Simulation summary

Crystal  Space group  Functional  Remark  WMoSSe3–WMoSTe3 mixing energy (Pm endmembers as reference) [meV atom⁻¹]
WMoSTeSe2  Cm  vdW-DF-C09  doubtful: it includes the strain energy of another functional's geometry  3.276